1. Ca4LaPd5 (space group P4/mmm): r²SCAN mean Bader basin volume V_Bader of Ca 13.7 Å3, mean Bader basin volume V_Bader of La 21.3 Å3, mean Bader basin volume V_Bader of Pd 29.2 Å3
2. Ti3Pd5 (space group P4/mmm): r²SCAN mean Bader basin volume V_Bader of Ti 9.8 Å3, mean Bader basin volume V_Bader of Pd 18.7 Å3
3. MoCoP2 (space group Pnma): r²SCAN mean Bader basin volume V_Bader of Mo 12.7 Å3, mean Bader basin volume V_Bader of Co 9.8 Å3, mean Bader basin volume V_Bader of P 14.1 Å3
4. Ta2Nb2Rh (space group I4/mmm): r²SCAN mean Bader basin volume V_Bader of Ta 16.5 Å3, mean Bader basin volume V_Bader of Nb 16.6 Å3, mean Bader basin volume V_Bader of Rh 19.3 Å3
5. NaMgGaF6 (space group P-31c): r²SCAN mean Bader basin volume V_Bader of Na 8.4 Å3, mean Bader basin volume V_Bader of Mg 4.5 Å3, mean Bader basin volume V_Bader of Ga 6.5 Å3, mean Bader basin volume V_Bader of F 15.2 Å3
6. Y3MgAu4 (space group R-3m): r²SCAN mean Bader basin volume V_Bader of Y 15.0 Å3, mean Bader basin volume V_Bader of Mg 7.3 Å3, mean Bader basin volume V_Bader of Au 30.8 Å3
7. Sn(HF2)F3 (space group C2/c): r2SCAN+rVV10 mean Bader basin volume V_Bader of Sn 9.6 Å3, mean Bader basin volume V_Bader of H 0.8 Å3, mean Bader basin volume V_Bader of F 14.8 Å3
8. Heusler LiPd2Ge (space group Fm-3m): r²SCAN mean Bader basin volume V_Bader of Li 3.0 Å3, mean Bader basin volume V_Bader of Pd 18.5 Å3, mean Bader basin volume V_Bader of Ge 14.7 Å3
9. Fr3CeF7 (space group Cm): r2SCAN+U mean Bader basin volume V_Bader of Fr 41.7 Å3, mean Bader basin volume V_Bader of Ce 15.4 Å3, mean Bader basin volume V_Bader of F 17.3 Å3
10. SrAgAl (space group Pnma): r²SCAN mean Bader basin volume V_Bader of Sr 20.1 Å3, mean Bader basin volume V_Bader of Ag 31.8 Å3, mean Bader basin volume V_Bader of Al 22.1 Å3
11. VFeCo2 (space group P4/mmm): r²SCAN mean Bader basin volume V_Bader of V 9.4 Å3, mean Bader basin volume V_Bader of Fe 11.4 Å3, mean Bader basin volume V_Bader of Co 12.1 Å3
12. RaHg4 (space group I4/mmm): r²SCAN mean Bader basin volume V_Bader of Ra 31.3 Å3, mean Bader basin volume V_Bader of Hg 30.0 Å3
13. Nd3Te4 (space group I-43d): r2SCAN+rVV10 mean Bader basin volume V_Bader of Nd 21.3 Å3, mean Bader basin volume V_Bader of Te 37.6 Å3
14. Mg3(BO3)(OH)3 (space group P63/m): r²SCAN mean Bader basin volume V_Bader of Mg 4.6 Å3, mean Bader basin volume V_Bader of H 2.8 Å3, mean Bader basin volume V_Bader of B 1.6 Å3, mean Bader basin volume V_Bader of O 14.5 Å3
15. C20H11ClN2O3 (space group P-1): r2SCAN+rVV10 mean Bader basin volume V_Bader of C 9.5 Å3, mean Bader basin volume V_Bader of H 5.6 Å3, mean Bader basin volume V_Bader of O 16.4 Å3, mean Bader basin volume V_Bader of N 18.7 Å3, mean Bader basin volume V_Bader of Cl 29.3 Å3
16. rock-salt VN (space group Fm-3m): r²SCAN mean Bader basin volume V_Bader of V 7.5 Å3, mean Bader basin volume V_Bader of N 10.3 Å3
17. SrTi4(PO4)6 (space group R-3): r²SCAN mean Bader basin volume V_Bader of Sr 17.9 Å3, mean Bader basin volume V_Bader of Ti 6.8 Å3, mean Bader basin volume V_Bader of P 2.7 Å3, mean Bader basin volume V_Bader of O 15.6 Å3
18. Cu4CrTe4 (space group I-42m): r²SCAN mean Bader basin volume V_Bader of Cu 16.1 Å3, mean Bader basin volume V_Bader of Cr 13.2 Å3, mean Bader basin volume V_Bader of Te 33.2 Å3
19. KGdW2O8 (space group C2/c): r²SCAN mean Bader basin volume V_Bader of K 18.8 Å3, mean Bader basin volume V_Bader of Gd 14.1 Å3, mean Bader basin volume V_Bader of W 9.2 Å3, mean Bader basin volume V_Bader of O 13.7 Å3
20. Cu3Au2Zn8 (space group Cmmm): r²SCAN mean Bader basin volume V_Bader of Cu 13.4 Å3, mean Bader basin volume V_Bader of Au 24.2 Å3, mean Bader basin volume V_Bader of Zn 14.2 Å3
21. YNiAl2 (space group Pnma): r²SCAN mean Bader basin volume V_Bader of Y 16.0 Å3, mean Bader basin volume V_Bader of Ni 26.6 Å3, mean Bader basin volume V_Bader of Al 14.0 Å3
22. NaCaHgF6 (space group P42nm): r²SCAN mean Bader basin volume V_Bader of Na 8.2 Å3, mean Bader basin volume V_Bader of Ca 12.1 Å3, mean Bader basin volume V_Bader of Hg 16.2 Å3, mean Bader basin volume V_Bader of F 16.9 Å3
23. Mg2Pd9Bi (space group P4/mmm): r²SCAN mean Bader basin volume V_Bader of Mg 5.4 Å3, mean Bader basin volume V_Bader of Pd 17.9 Å3, mean Bader basin volume V_Bader of Bi 18.2 Å3
24. Sc2HfRh (space group P4/mmm): r²SCAN mean Bader basin volume V_Bader of Sc 11.8 Å3, mean Bader basin volume V_Bader of Hf 30.0 Å3, mean Bader basin volume V_Bader of Rh 25.9 Å3